crystal, space group, theory, mean bond length between the Sb site and its 3 nearest neighbours [Å]
monoclinic Si2GeSb4, P21/m, r2SCAN meta-GGA, 2.683
AlNbSb2Cl2, P2/m, PBE+D3(BJ), 2.826